{"compound": "SrGaSi", "space_group": "P-6m2, no. 187", "method": "r²SCAN", "R at λ = 450 nm [%]": 46, "R at λ = 550 nm [%]": 37, "R at λ = 633 nm [%]": 30, "R at λ = 650 nm [%]": 31}